First-principles data

HSE06+D3 gives Bi3SbS2Se2Te2 (Pm, no. 6) a mean nearest-neighbour (NN) separation for antimony of 2.672 angstrom and a mean nearest-neighbour (NN) separation for bismuth of 2.720 angstrom.
r²SCAN predicts that Al3Ga2BSb6 (Cm, no. 8) has a mean nearest-neighbour (NN) separation for antimony of 2.506 angstrom.